## Hg2MgSTe2 [Imm2, No. 44], +2% [100] uniaxial strain, lateral dimensions fixed
DFT (LDA) results
energy difference ΔE with respect to the unstrained lattice: 2.680 meV atom⁻¹
stress along the uniaxial loading direction (positive for tension): 1.596 GPa

## orthorhombic perovskite BaO3Ti, biaxially strained by -3% in the (001) plane, cell otherwise fixed
optB88-vdW results
energy difference ΔE with respect to the unstrained lattice: 30.52 meV atom⁻¹
⟨σ∥⟩ (tension positive): -12.97 GPa

## Al3As5Ga3N [Pm, No. 6], +2.4% strain applied along the [001] axis
PET-MAD-S 1.6 (machine-learned potential) results
energy difference ΔE with respect to the unstrained lattice: 4.362 meV atom⁻¹
stress along the uniaxial loading direction (positive for tension): 2.878 GPa

## rock-salt CsF [Fm-3m], +3% biaxial strain in the (001) plane
DFT-PBE results
energy difference ΔE with respect to the unstrained lattice: 5.118 meV atom⁻¹
⟨σ∥⟩ (tension positive): 1.040 GPa

## γ-O2Te [P212121, No. 19], (100) in-plane biaxial strain of +2%
SevenNet-l3i5 (machine-learned potential) results
energy difference ΔE with respect to the unstrained lattice: 1.822 meV atom⁻¹
⟨σ∥⟩ (tension positive): 0.806 GPa

## FeTeS [P21/c], +2% uniaxial strain along [010], other dimensions held
PET-OMAD-S (machine-learned potential) results
energy difference ΔE with respect to the unstrained lattice: 4.341 meV atom⁻¹
stress along the uniaxial loading direction (positive for tension): 4.011 GPa

## C6Nb2SrTa [Cm, No. 8], (010) in-plane biaxial strain of -2.4%
PET-MAD-S 1.6 (machine-learned potential) results
energy difference ΔE with respect to the unstrained lattice: 11.69 meV atom⁻¹
⟨σ∥⟩ (tension positive): -6.498 GPa

## AgBiClP, atomically thin sheet, in-plane strain: -1%, biaxial
rSCAN results
energy difference ΔE with respect to the unstrained lattice: 1.440 meV atom⁻¹
mean in-plane 2D stress (positive = tensile): -0.579 N/m

## MoN2Zr [P-3m1, No. 164], biaxially strained by +3% in the (11-20) plane, cell otherwise fixed
SevenNet-l3i5 (machine-learned potential) results
energy difference ΔE with respect to the unstrained lattice: 44.31 meV atom⁻¹
⟨σ∥⟩ (tension positive): 18.85 GPa

## Cd2As3I [C2/c], +4.5% biaxial strain in the (001) plane, other dimensions held
DFT-PBEsol results
remark: doubtful
energy difference ΔE with respect to the unstrained lattice: 31.89 meV atom⁻¹

## BNi2 [I4/mcm, No. 140], (110) in-plane biaxial strain of +1%
PET-OMat-S (machine-learned potential) results
energy difference ΔE with respect to the unstrained lattice: 2.281 meV atom⁻¹
⟨σ∥⟩ (tension positive): 4.118 GPa

## BiGeScTe4 [I-4m2, No. 119], +2% strain applied along the [001] axis
PET-MAD-S 1.6 (machine-learned potential) results
energy difference ΔE with respect to the unstrained lattice: 3.188 meV atom⁻¹
stress along the uniaxial loading direction (positive for tension): 1.516 GPa